DFT results

Cs2SnH2F4 (space group I4/mmm) was studied in r2SCAN+rVV10, where its net moment equals 0.00 μB/atom.
Hg3Sn (space group Pm-3m) was studied in r2SCAN+rVV10, where its net moment equals 0.00 μB/atom.
V2MoGe2 (space group P4/mbm) was studied in r2SCAN meta-GGA (remark: the magnetic order is undecided), where its net moment equals 0.23 μB/atom.
Cd2B9N9 (space group P-1) was studied in r2SCAN meta-GGA, where its net moment equals 0.00 μB/atom.